Simulation summary

Ir substituting for one Al atom in the outermost atomic layer of Al-terminated RuAl(100) by BEEF-vdW on rescaled rev-vdW-DF2 geometries (remark: the same calculation in rev-vdW-DF2 missed its lab check on pure metals) -> Ir-for-Al substitution energy vs. solid iridium and aluminum 2.12 eV, impurity segregation energy, E(this site) − E(same site type 5.8 Å deep) -0.08 eV
In in place of one N atom in the top plane of the N-terminated ε-TaN(10-11) surface, In relaxes off the site by BEEF-vdW on rescaled rev-vdW-DF2 geometries (remark: the same calculation in rev-vdW-DF2 missed its lab check on pure metals; metastable, as the impurity lies lower away from the site) -> E_sub(In_N) with μ_In = E(InH3, g) − 3/2 E(H2) and μ_N = E(NH3, g) − 3/2 E(H2) -0.34 eV
amorphous Cu50Zr50 with one Zr atom replaced by Hf, mean over sites by DFT-r2SCAN (remark: not checked against measurements; a learned potential made the glass; only 1 site gave a value) -> substitutional formation energy referenced to bulk Hf and bulk Zr 0.00 eV
F substituting for one Al atom in the outermost atomic layer of Al-terminated NiAl(100) by RPBE on rescaled rev-vdW-DF2 geometries (remark: the same calculation in rev-vdW-DF2 missed its lab check on pure metals; the clean slab may be magnetic; metastable, as the impurity lies over 1 eV lower away from the site) -> formation energy of substitutional F on the Al site relative to HF(g) − 1/2 H2(g) and Al(s) 1.95 eV
Pd substituting for one Ti atom at a depth of 2.2 Å in Ti(0001) by RPBE on rescaled rev-vdW-DF2 geometries (remark: the same calculation in rev-vdW-DF2 missed its lab check on pure metals; magnetic, but relaxed without spin) -> Pd-for-Ti substitution energy vs. solid palladium and titanium -0.56 eV, impurity segregation energy, E(this site) − E(same site type 4.5 Å deep) 0.35 eV
Ir substituting for one Si atom in the top layer of Si/Ti-terminated Ti5Si3(0001) by RPBE on rescaled rev-vdW-DF2 geometries (remark: the same calculation in rev-vdW-DF2 missed its lab check on pure metals) -> Ir-for-Si substitution energy vs. solid iridium and silicon 0.45 eV
single Ga_Si defect 5.6 Å beneath the Si-terminated ZrSi2(021) surface, axes c < a < b by BEEF-vdW on rescaled rev-vdW-DF2 geometries (remark: the same calculation in rev-vdW-DF2 missed its lab check on pure metals) -> E_form(Ga_Si) with respect to GaH3(g) − 3/2 H2(g) and solid Si -1.03 eV
La on Ta's site in amorphous TaB2, mean over sites by RPBE on r2SCAN geometries (remark: not checked against measurements; a learned potential made the glass) -> substitutional formation energy referenced to bulk La and bulk Ta 2.77 eV
amorphous MoN with one Mo atom replaced by Au, mean over sites by DFT-r2SCAN (remark: not checked against measurements; a learned potential made the glass) -> substitutional formation energy referenced to bulk Au and bulk Mo 3.16 eV
In substituting for one Ti atom at a depth of 0.8 Å in Si/Ti-terminated TiSi(210), axes b < c < a, In relaxes off the site by rev-vdW-DF2 (remark: this method missed its lab check on pure metals) -> E_form(In_Ti) with respect to InH3(g) − 3/2 H2(g) and solid Ti 0.02 eV, impurity segregation energy, E(this site) − E(same site type 5.1 Å deep) -1.93 eV
In substituting for one Ni atom 1.7 Å beneath the (100) surface of ferromagnetic Ni by RPBE on rescaled rev-vdW-DF2 geometries (remark: the same calculation in rev-vdW-DF2 missed its lab check on pure metals) -> ΔE for host + InH3(g) → host with In replacing one Ni + 3/2 H2(g) + Ni(s, ferromagnetic) -1.30 eV, impurity segregation energy, E(this site) − E(same site type 5.2 Å deep) 0.10 eV
Pd in place of one Ta atom 1.2 Å below the Si-terminated TaSi2(10-12) surface by RPBE on rescaled rev-vdW-DF2 geometries (remark: the same calculation in rev-vdW-DF2 missed its lab check on pure metals) -> Pd-for-Ta substitution energy vs. solid palladium and tantalum 0.46 eV, impurity segregation energy, E(this site) − E(same site type 4.2 Å deep) -1.35 eV
Co substituting for one Cu atom at a depth of 1.8 Å in Cu(100) by r2SCAN+rVV10 on rescaled rev-vdW-DF2 geometries (remark: the same calculation in rev-vdW-DF2 missed its lab check on pure metals; its moment differs between functionals, so its structure may too; a lower magnetic state may have been missed) -> E_sub (Co replacing Cu, vs. solid Cu and FM solid Co) 0.55 eV
amorphous Ru37Ta37N26 with one Ru atom replaced by Sb, mean over sites by PBEsol on r2SCAN geometries (remark: not checked against measurements; a learned potential made the glass; only 2 sites gave a value) -> substitutional formation energy referenced to bulk Sb and bulk Ru 0.35 eV
Pd-substituted tetragonal WSi2(112) (Si-terminated, one Si → Pd, site depth 4.4 Å) by rev-vdW-DF2 (remark: this method missed its lab check on pure metals) -> Pd-for-Si substitution energy vs. solid palladium and silicon 1.93 eV